* interstitial Cl in amorphous InGaZnO4 (cooled at 3 K/ps), at a site where it rests at charge -1 as a chloride ion, with Cl bonded to Ga at 2.47 Å, In at 2.55 Å, Zn at 2.75 Å, Fermi level at the conduction band minimum, against ½Cl2: HISS (remark: a learned potential made the glass; not checked against measurements; one site in one model; includes a lasting rearrangement of the glass) formation energy at charge -1 -1.31 eV
* adsorbed SiHCl on Si-terminated TaSi₂(101̄2): RPBE//rev-vdW-DF2 (remark: the same calculation in rev-vdW-DF2 missed its lab check) formation energy relative to SiH₄(g), HCl(g) and H₂(g) -1.01 eV
* SiClOC(CH₃)(CHC(CH₃)(O)) adsorption on Si-terminated CoSi₂(111): r2SCAN+rVV10//rev-vdW-DF2 (remark: the same calculation in rev-vdW-DF2 missed its lab check) ΔE_form against gas-phase CH₄, H₂O, SiH₄, HCl and H₂ 2.63 eV
* SiHCH2CHCH2 adsorbed on Ni-terminated δ-Ni2Si(100) (axes b < a < c): optB88-vdW//rev-vdW-DF2 (remark: the same calculation in rev-vdW-DF2 missed its lab check) formation energy relative to CH₄(g), SiH₄(g) and H₂(g) 1.12 eV
* Rh(acac)(CO) on Rh(111), acac: acetylacetonate: RPBE//rev-vdW-DF2 (remark: the same calculation in rev-vdW-DF2 missed its lab check) formation energy w.r.t. Rh(s) + CH₄(g) + H₂O(g) + H₂(g) 8.43 eV
* Ni(Me-amd) adsorbed on Al/Ni-terminated NiAl(110) precovered with 12.8 Al per nm², 0.94 nm² cell, Me-amd: N,N'-dimethylacetamidinate: RPBE//rev-vdW-DF2 (remark: the same calculation in rev-vdW-DF2 missed its lab check on clean surfaces) formation energy w.r.t. Ni(s) + CH₄(g) + NH₃(g) + H₂(g) 3.58 eV, change in E_ads with respect to the pristine surface (positive = less strongly bound) -1.97 eV
* oxygen interstitial defect in a-Ga-Zn-O, Ga/Zn = 1/2, at a site where it rests at charge 0 as a peroxide ion, with O bonded to Ga at 1.89 Å, Zn at 2.03 Å, and O bonded to Zn at 2.05 Å, Zn at 2.23 Å, Zn at 2.24 Å, Fermi level at the conduction band minimum, against ½O2: DD-PBE0 (remark: a learned potential made the glass; not checked against measurements, and a related check on crystals missed; one site in one model) formation energy at charge 0 0.65 eV, formation energy at charge -2 -3.13 eV
* Al(CH₃)₃F on the Al/Rh-terminated (110) surface of RhAl: optB88-vdW//rev-vdW-DF2 (remark: the same calculation in rev-vdW-DF2 missed its lab check; some starts fell apart, so it may be short-lived) formation energy w.r.t. Al(s) + CH₄(g) + HF(g) + H₂(g) -0.74 eV
* CH₃CNHCH₃ on the (111) surface of iridium: RPBE//rev-vdW-DF2 (remark: the same calculation in rev-vdW-DF2 missed its lab check) formation energy relative to CH₄(g), NH₃(g) and H₂(g) 2.97 eV
* near-interface V_N in a SiO₂/Si₃N₄ stack, 2.4 Å into the amorphous Si3N4 from interface 2, at a site bonded to 3 Si, Fermi level at the VBM of amorphous Si3N4, against N2 molecules: HSE06 (remark: one site in one model; not checked against measurements) formation energy of the defect with charge q = +1 2.78 eV, formation energy of the defect with charge q = 0 5.09 eV, formation energy of the defect with charge q = -1 7.80 eV
* interstitial H atom near the interface of an Al₂O₃ layer on Si(001), 6.4 Å into the amorphous Al2O3 from interface 2, the lower (001) face of Si against Al2O3, bonded to 1 O at charge +1, bonded to 2 Al at charge -1, Fermi level at the VBM of Si, against H2 molecules: HISS (remark: one site in one model; not checked against measurements) formation energy of the defect with charge q = +1 -0.55 eV, formation energy of the defect with charge q = -1 1.72 eV
* Co(cyclo[CCHCHCHCH])Cp adsorbed on Co(0001): r2SCAN+rVV10//rev-vdW-DF2 (remark: the same calculation in rev-vdW-DF2 missed its lab check; its magnetic state may differ from rev-vdW-DF2's) formation energy relative to Co(s), CH₄(g) and H₂(g) 11.33 eV
* Cl interstitial in amorphous In-Ga-Zn-O (In:Ga:Zn = 1:3:2), at a site where it rests at charge -1 as a chloride ion, with Cl bonded to Zn at 2.52 Å, Ga at 2.59 Å, Ga at 2.64 Å, In at 2.93 Å, Fermi level at the conduction band minimum, against ½Cl2: HISS (remark: a learned potential made the glass; not checked against measurements; one site in one model; includes a lasting rearrangement of the glass) formation energy at charge -1 -1.84 eV
* PtCl(CO)₂ on the silicon-terminated PtSi(011) surface, Miller index referred to axes b < a < c: rev-vdW-DF2 (remark: this method missed its lab check; a bond is so stretched that an adsorbate may be little more than its pieces; some starts fell apart, so it may be short-lived) energy of formation from Pt(s), CH₄(g), H₂O(g), HCl(g) and H₂(g) 2.89 eV
* interstitial H near the interface of amorphous HfO2 on amorphous SiO2, 2.1 Å into the amorphous SiO2 from interface 1, bonded to 1 O at charge +1, bonded to 1 Hf + 1 Si at charge -1, Fermi level at the VBM of amorphous HfO2, against H2 molecules: HISS (remark: one site in one model; not checked against measurements) formation energy of the defect with charge q = +1 -3.88 eV
* AlCl₃I on the Al/Sc-terminated (111) surface of Al₃Sc: r2SCAN+rVV10//rev-vdW-DF2 (remark: the same calculation in rev-vdW-DF2 missed its lab check) formation energy w.r.t. Al(s) + HCl(g) + HI(g) + H₂(g) -6.28 eV
* CH on a tetragonal MoSi₂(110) surface terminated by both Mo and Si atoms: optB88-vdW//rev-vdW-DF2 (remark: the same calculation in rev-vdW-DF2 missed its lab check) formation energy referenced to gas-phase CH₄ and H₂ 0.30 eV
* RuI2 adsorbed on Al-terminated RuAl(100): rev-vdW-DF2 (remark: this method missed its lab check) formation energy relative to Ru(s), HI(g) and H₂(g) -2.50 eV
* interstitial molecular O₂ in amorphous In-Ga-Zn-O with In:Ga:Zn of 3:2:1, at a site beside a void where it rests at charge 0 as a triplet O2 molecule, with O bonded to no metal, and O bonded to no metal, Fermi level at the conduction band minimum, against O2 gas: r2SCAN (remark: a learned potential made the glass; not checked against measurements, and a related check on crystals missed; without dispersion; one site in one model) formation energy at charge 0 1.06 eV, formation energy at charge -1 0.57 eV, formation energy at charge -2 0.30 eV
* substitutional N on the O site in amorphous Ga-Zn-O (Ga:Zn = 5:1), at an O site originally bonded to Ga at 1.87 Å, Ga at 1.93 Å, Ga at 1.95 Å, Fermi level at the conduction band minimum, against ½N2 and ½O2: r2SCAN (remark: a learned potential made the glass; not checked against measurements, and a related check on crystals missed; one site in one model) formation energy at charge +1 5.89 eV, formation energy at charge -1 3.57 eV
* Al(ads) on Mo(321): optB88-vdW//rev-vdW-DF2 (remark: the same calculation in rev-vdW-DF2 missed its lab check) formation energy relative to Al(s) -1.30 eV
* Mo((CH3)3CN)2(CH3NCH2)(N(CH3)2) adsorbed on Mo/N-terminated β-Mo2N(001): RPBE//rev-vdW-DF2 (remark: the same calculation in rev-vdW-DF2 missed its lab check; the program warned about an electronic state) formation energy w.r.t. Mo(s) + CH₄(g) + NH₃(g) + H₂(g) 12.52 eV
* TiCpCl adsorbed on Si-terminated C54-TiSi2(111) precovered with 8.8 Si per nm², 1.36 nm² cell: rev-vdW-DF2 (remark: this method missed its lab check on clean surfaces) formation energy w.r.t. Ti(s) + CH₄(g) + HCl(g) + H₂(g) 2.10 eV, change in E_ads with respect to the pristine surface (positive = less strongly bound) -0.12 eV
* CH₂C(C)CH on the (101̄1) surface of ruthenium: optB88-vdW//rev-vdW-DF2 (remark: the same calculation in rev-vdW-DF2 missed its lab check) formation energy referenced to gas-phase CH₄ and H₂ 3.42 eV